Formula	Symmetry	Theory	Remark	Ca2MgS3–Ca2MgTe3 mixing energy (Immm endmembers as reference) [meV per atom]
Ca2MgTeS2	C2/c, no. 15	r²SCAN+D3(BJ)-ATM	doubtful: it includes the strain energy of another functional's geometry	59.41